Simulation summary

* monoclinic AcBLi2S3Se (Cm): DFT (PBEsol) aggregate compressional wave velocity V_P 4.799 km s⁻¹, S-wave velocity of the polycrystalline material 2.652 km s⁻¹, Debye temperature from elastic constants 329.6 K